compound & symmetry & theory & result \\
\hline
GdZnIn & P63/mmc & DFT-r2SCAN & absorption of a small sphere in water (400 to 700 nm) 16 μm²/μm³; absorption of a small sphere in water (700 to 1350 nm) 5.5 μm²/μm³ \\
BaPtAgSn2 & P4/nmm & DFT-r2SCAN & states at the Fermi level per eV per atom of its element (Ba 5d) 0.50; states at the Fermi level per eV per atom of its element (Pt 5d) 0.25; states at the Fermi level per eV per atom of its element (Ag 4d) 0.073; states at the Fermi level per eV per atom of its element (Sn 5s) 0.039; states at the Fermi level per eV per atom of its element (Sn 5p) 0.59 \\
C8H12Ag2N4O6S & C2/c & r²SCAN+rVV10 & field gradient Vzz (Ag) -19.3 ×10²¹ V/m²; field gradient's asymmetry (Ag) 0.72; field gradient Vzz (S) 0.31 ×10²¹ V/m²; field gradient's asymmetry (S) 0.89; quadrupole coupling size (S) 0.520 MHz; highest NQR line (S) 0.292 MHz \\
MgRhSn3 & C2/m & DFT-r2SCAN & field gradient Vzz (Mg) 2.29 ×10²¹ V/m²; field gradient's asymmetry (Mg) 0.66; quadrupole coupling size (Mg) 11.0 MHz; highest NQR line (Mg) 3.08 MHz; field gradient Vzz (Rh) 1.77 ×10²¹ V/m²; field gradient's asymmetry (Rh) 0.89 \\
TiCoNiIn & F-43m & DFT-r2SCAN & colour CIELAB (L*) 73; colour CIELAB (a*) 11; colour CIELAB (b*) -7; colour CIELAB (C*) 13 \\
TmMn6Ga2Sn4 & P6/mmm & DFT-r2SCAN & electrons per atom (filled shells, Tm 5d) 2.3; band centre from the Fermi level (filled shells, Tm 5d) -2.73 eV; electrons per atom (filled shells, Mn 3d) 5.7; band centre from the Fermi level (filled shells, Mn 3d) -2.82 eV; electrons per atom (filled shells, Ga 4s) 1.3; band centre from the Fermi level (filled shells, Ga 4s) -6.92 eV \\
ScMoRh6 & P4/mmm & DFT-r2SCAN & shear modulus 143 GPa; Young's modulus 360 GPa; Poisson ratio 0.26; density 11 g/cm³; hydrostatic bulk modulus 245 GPa; universal anisotropy index 0.40 \\
VPd2Au & Cmcm & DFT-r2SCAN & volume 15.3 Å³ per atom \\
Ti3Al4C6 & R-3m & DFT-r2SCAN & reflectance (450 nm) 33 %; reflectance (550 nm) 29 %; reflectance (633 nm) 30 %; reflectance (650 nm) 31 % \\
Ti2CrB6 & P6/mmm & DFT-r2SCAN & field gradient Vzz (Ti) 1.78 ×10²¹ V/m²; field gradient's asymmetry (Ti) 0.00; quadrupole coupling size (Ti) 10.6 MHz; highest NQR line (Ti) 2.28 MHz; field gradient Vzz (Cr) 1.22 ×10²¹ V/m²; field gradient's asymmetry (Cr) 0.00 \\
La2NiInO6 & P21/c & r²SCAN+U & volume 12.8 Å³ per atom \\
Rb2Sn2BiSb & P3m1 & r²SCAN+rVV10 & formation energy -0.39 eV per atom \\
Cs2InAlSe4 & C2 & r²SCAN+rVV10 shifted to the HSE06 gap & refractive index at long wavelengths 2.08; electronic permittivity 4.34; refractive index at 589 nm 2.18; birefringence at long wavelengths 0.116; birefringence at 589 nm 0.130; Abbe number 16 \\
Na2WF7 & C2/c & r²SCAN+U & mean Bader basin volume (Na) 8.7 Å³; mean Bader basin volume (W) 9.1 Å³; mean Bader basin volume (F) 14.4 Å³ \\
Cs2Sc2Bi2S & I4/mmm & r²SCAN+rVV10 & volume 34.5 Å³ per atom \\
Sc2NiIr3 & R-3m & DFT-r2SCAN & formation energy -0.79 eV per atom \\